| formula | symmetry | functional | formation enthalpy [eV/atom] |
|---|---|---|---|
| Au₄In₃Sn | I4/mmm | r²SCAN | -0.18 |